- van der Waals heterostructure of monolayer GaS on polar monolayer Ga<sub>2</sub>Te<sub>3</sub> (α-In<sub>2</sub>Se<sub>3</sub> structure), (2×2)/(√3×√3)R30° supercell, polar layer strained to match, polarization pointing toward GaS on its tetrahedral side: rev-vdW-DF2 with spin-orbit coupling (remark: not checked against measurements) conduction band offset of GaS relative to the polar layer 0.462 eV, conduction band minimum of GaS relative to the vacuum level below the polar layer -4.632 eV